First-principles data

* HfO2(001) (monoclinic, hydroxylated, bridging OH at 7.6 nm⁻²), surface O atom (bonded to 2 Hf, and to Hf of the adsorbate; 0.2 Å below the adsorbate-free surface's top heavy atom) beside the adsorbed product of the step O-H* + (O)2Hf(NMe2)2* → (O)3Hf(NMe2)* + HNMe2 (earlier: Hf(NMe2)4 binds at O-H and loses NMe2 as HNMe2, then the grafted group loses NMe2 as HNMe2 to another O-H), adsorption density 0.95 nm⁻²: r2SCAN+rVV10 (remark: the product may have lower forms) minimum O–Hf bond length 2.09 Å, longest O-Hf bond distance 2.11 Å, length of the O-Hf bond to the adsorbed species 2.08 Å